Calculated properties

With DFT-PBEsol, we obtain for the (11-20) surface of Cd3ZnS3Te (space group P3m1) (6.2 Å film) an ionization energy of 5.74 eV.
Calculations on a (0 1 0)-oriented surface of GaAl2Sb3 (space group Cc) (d_slab = 13.0 Å) with hybrid DFT (HSE06) yield an ionization energy of 5.13 eV.
Calculations on a (0 1 0)-oriented surface of BaHOCl (space group Pnma) (d_slab = 9.5 Å) with DFT (r2SCAN) yield an ionization energy of 5.94 eV.
With DFT (r2SCAN), we obtain for a (0 1 0)-oriented surface of BaSrCdPBi (space group Cmc2_1) (d_slab = 17.0 Å) an ionization energy of 2.25 eV.
With r2SCAN+D3(BJ), we obtain for a free-standing 2D crystal of Bi2S2Te (space group R-3m) (2L) an ionization energy of 6.37 eV.
Calculations on a (11-20)-oriented surface of delafossite ScCuO2 (space group R-3m) (d_slab = 4.8 Å) with DFT (LDA) yield an ionization energy of 4.40 eV.
Calculations on a (100) slab of Rb2AuCuTe2 (ca. 8 Å thick, in the ordered crystal's own setting, outermost Rb sites occupied by Tl) with PBEsol+SOC yield an ionization energy of 4.58 eV.
Calculations on the (010) surface of V2Ti2O7 (space group P-1) (5.0 Å film) with r2SCAN+rVV10 yield an ionization energy of 4.97 eV.
Calculations on a (0 1 0)-oriented surface of YHOSe (space group P2_1/m) (d_slab = 17.8 Å) with DFT (LDA) yield an ionization energy of 4.97 eV.
With DFT-PBEsol, we obtain for a (1 1 0)-oriented surface of Ag2SnTiS4 (space group Pmn2_1) (d_slab = 10.5 Å) an ionization energy of 5.42 eV.
Calculations on a (0 1 0)-oriented surface of CdZn4Se4Te (space group Imm2) (d_slab = 6.2 Å) with DFT (LDA) yield an ionization energy of 5.15 eV.
Calculations on a (11-20)-oriented surface of K2AgAuTe2 (space group P-6m2) (d_slab = 7.0 Å) with DFT (r2SCAN) yield an ionization energy of 4.64 eV.